molybdenite (MoS2) [#194], Si_S
functional: r²SCAN+rVV10
remark: the spin is unsure
unpaired electron number in the q = 0 state: 2
unpaired electron number in the q = -1 state: 1
unpaired electron number in the q = -2 state: 0.0
μ_Si in the PAW sphere at defect charge state q = 0: 0.31 Bohr magnetons
μ_Si in the PAW sphere at defect charge state q = -1: 0.23 Bohr magnetons

B-Nb2O5, Ru_Nb
functional: DFT-r2SCAN
remark: the spin is unsure
unpaired electron number in the q = +3 state: 0.0
unpaired electron number in the q = +2 state: 1
unpaired electron number in the q = +1 state: 2
unpaired electron number in the q = 0 state: 3
unpaired electron number in the q = -1 state: 2
unpaired electron number in the q = -2 state: 1

cubic Y2O3 [Ia-3], B on Y's site, on the 8a site with 6 O neighbours at a mean 2.28 Å
functional: DFT-r2SCAN
unpaired electron number in the q = +4 state: 0.0
unpaired electron number in the q = +1 state: 1
unpaired electron number in the q = 0 state: 0.0

B4C [#8], Si_i
functional: DFT-r2SCAN
remark: the spin is unsure; a lower state may be missing
unpaired electron number in the q = +4 state: 0.0
unpaired electron number in the q = +2 state: 0.0
unpaired electron number in the q = -1 state: 1
μ_Si in the PAW sphere at defect charge state q = -1: -0.01 Bohr magnetons

ceria (CeO2) [Fm-3m], Ge on Ce's site
functional: DFT-r2SCAN
unpaired electron number in the q = +4 state: 0.0
unpaired electron number in the q = +3 state: 1
unpaired electron number in the q = +2 state: 0.0
unpaired electron number in the q = 0 state: 0.0
μ_Ge in the PAW sphere at defect charge state q = +3: -0.01 Bohr magnetons

β-Ga2O3, vanadium atom occupying a Ga lattice site, at the 4i position with 6 O nearest neighbours at 2.00 Å on average
functional: DFT-r2SCAN
unpaired electron number in the q = +2 state: 0.0
unpaired electron number in the q = +1 state: 1
unpaired electron number in the q = 0 state: 2
μ_V in the PAW sphere at defect charge state q = +1: 1.00 Bohr magnetons
μ_V in the PAW sphere at defect charge state q = 0: 1.84 Bohr magnetons

4H-SiC, W_C, lattice site of multiplicity 2 and Wyckoff letter b, bonded to 4 Si, bond lengths averaging 1.88 Å
functional: DFT-r2SCAN
remark: the spin is unsure
unpaired electron number in the q = +3 state: 1
unpaired electron number in the q = +2 state: 0.0
unpaired electron number in the q = +1 state: 1
unpaired electron number in the q = 0 state: 0.0
unpaired electron number in the q = -1 state: 1
μ_W in the PAW sphere at defect charge state q = +3: 0.62 Bohr magnetons

monoclinic As2Se3 [#14], Si_As, 4e position, CN = 3 (Se), average neighbour distance 2.42 Å
functional: r²SCAN+rVV10
unpaired electron number in the q = +1 state: 0.0
unpaired electron number in the q = 0 state: 1
unpaired electron number in the q = -1 state: 0.0
μ_Si in the PAW sphere at defect charge state q = 0: 0.22 Bohr magnetons

ferroelectric LiTaO3 [R3c], interstitial Al
functional: DFT-r2SCAN
remark: a lower state may be missing; the guest may have taken a host atom's site
unpaired electron number in the q = +3 state: 0.0

B-Ta2O5, K_Ta
functional: DFT-r2SCAN
remark: the spin is unsure
unpaired electron number in the q = +2 state: 0.0
unpaired electron number in the q = +1 state: 1
unpaired electron number in the q = -1 state: 1
unpaired electron number in the q = -2 state: 0.0
unpaired electron number in the q = -4 state: 0.0

cubic diamond (C), As_i
functional: DFT-r2SCAN
remark: the spin is unsure; a lower state may be missing
unpaired electron number in the q = +1 state: 2
μ_As in the PAW sphere at defect charge state q = +1: 0.02 Bohr magnetons

monoclinic HfO2 [P21/c], interstitial C
functional: DFT-r2SCAN
remark: the spin is unsure; a lower state may be missing
unpaired electron number in the q = +4 state: 0.0
unpaired electron number in the q = +2 state: 0.0
unpaired electron number in the q = +1 state: 1
unpaired electron number in the q = 0 state: 0.0
μ_C in the PAW sphere at defect charge state q = +1: 0.37 Bohr magnetons

Ge4Se3S [P-1], B on S's site, an ordered alloy
functional: r²SCAN+rVV10
unpaired electron number in the q = +1 state: 0.0
unpaired electron number in the q = -1 state: 0.0
unpaired electron number in the q = -2 state: 1
unpaired electron number in the q = -3 state: 0.0
μ_B in the PAW sphere at defect charge state q = -2: 0.12 Bohr magnetons

2H-MoTe2 [P63/mmc], interstitial Zn
functional: r²SCAN+rVV10
remark: the spin is unsure; a lower state may be missing
unpaired electron number in the q = +2 state: 0.0
unpaired electron number in the q = +1 state: 1
unpaired electron number in the q = 0 state: 0.0
μ_Zn in the PAW sphere at defect charge state q = +1: 0.11 Bohr magnetons

ordered Hf0.5Zr0.5O2 [#2], Na_Zr, ordered alloy
functional: DFT-r2SCAN
unpaired electron number in the q = -1 state: 0.0
unpaired electron number in the q = -2 state: 1
unpaired electron number in the q = -3 state: 0.0

ZrO2 [#137], Rh_Zr
functional: DFT-r2SCAN
remark: the spin is unsure
unpaired electron number in the q = -3 state: 0.0
unpaired electron number in the q = -5 state: 0.0
μ_Rh in the PAW sphere at defect charge state q = +4: 1.52 Bohr magnetons
μ_Rh in the PAW sphere at defect charge state q = +3: 1.20 Bohr magnetons
μ_Rh in the PAW sphere at defect charge state q = +2: 0.72 Bohr magnetons
μ_Rh in the PAW sphere at defect charge state q = +1: 1.21 Bohr magnetons